Computed values

Task: estimate the r2SCAN result for ZrTi₄N₂ (R-3m).
Answer: Zr 4d projected DOS at the Fermi level (states/eV per Zr atom) 1.42, Ti 3d projected DOS at the Fermi level (states/eV per Ti atom) 1.09 and N 2p projected DOS at the Fermi level (states/eV per N atom) 0.086

Q: What does r2SCAN+rVV10 give for Rb₂NaYBr₆ (P2₁/c)?
A: The abs(CQ) for Na is 0.268 MHz, the highest Na NQR frequency is 0.152 MHz, the principal EFG component Vzz at the Y site is 0.62 ×10²¹ V/m² and the quadrupole asymmetry parameter for yttrium is 0.49.

Task: estimate the r2SCAN+rVV10 result for HgGaBr (P3m1).
Answer: Hg–Ga nearest-neighbor distance 2.90 Å and Ga–Br nearest-neighbor distance 2.92 Å

Q: What does r2SCAN+rVV10 give for LaAs2 (P21/c)?
A: The Pugh's ductility index (B/G) is 1.63, the longitudinal wave speed cL is 4.41 km s⁻¹, the transverse sound velocity is 2.56 km s⁻¹, the Debye sound velocity vD is 2.84 km s⁻¹, the ΘD is 289 K and the theoretical minimum κL is 0.62 W m⁻¹ K⁻¹.

Q: What does r2SCAN give for Li₃PaSn₂Se₆ (C2/m)?
A: The E_form is -1.14 eV atom⁻¹.

Q: What does r2SCAN give for Ca₈Ga₂Al (C2/m)?
A: The bare plasma frequency ωpl is 1.63 eV, the RMS Fermi velocity is 3.39 ×10⁵ m/s, the bulk resistivity × electron mean free path is 65.7 ×10⁻¹⁶ Ω m², the smallest principal plasma frequency is 1.04 eV, the maximum plasma frequency is 2.12 eV and the resistivity scaling figure of merit ρλ for the best axis is 39.9 ×10⁻¹⁶ Ω m².

Q: What does r2SCAN give for Dy₃Si₃O₁₀F (P2₁/c)?
A: The ⟨q_Bader⟩(Dy) is 2.30 e, the ⟨q_Bader⟩(Si) is 3.32 e, the ⟨q_Bader⟩(O) is -1.60 e and the ⟨q_Bader⟩(F) is -0.81 e.

Q: What does r2SCAN give for K₄Au₇Ge₂ (R-3m)?
A: The potassium 3p occupation number per atom is 6.0, the K 3p-band center vs. EF (occupied states) is -15.45 eV, the gold 5d occupation number per atom is 9.8, the Au 5d-band center vs. EF (occupied states) is -4.56 eV, the germanium 4s occupation number per atom is 1.5 and the Ge 4s-band center vs. EF (occupied states) is -9.11 eV.

Task: estimate the r2SCAN result for Ni₆Ga₂B (Fm-3m).
Answer: reflectivity at 450 nm 42 %, reflectivity at 550 nm 59 %, reflectivity at 633 nm 64 % and reflectivity at 650 nm 65 %

Task: estimate the r2SCAN+rVV10 result for K₂LaCeTe₄ (P2/m).
Answer: largest on-site spin moment (sphere-integrated) 1.05 Bohr magnetons

Task: estimate the r2SCAN+rVV10 result for C15H20Cl2SiZr (P-1).
Answer: band center ε_3p − E_VBM of occupied Cl states -2.11 eV

Q: What does r2SCAN+rVV10 give for Ba₂Ca₃Bi₄ (P2₁/c)?
A: The electron effective mass is 0.90 m0.